DFT results

Sr$_6$RhRu$_2$O$_{12}$ (space group C2/m)
functional: r²SCAN
C46: 1.2 GPa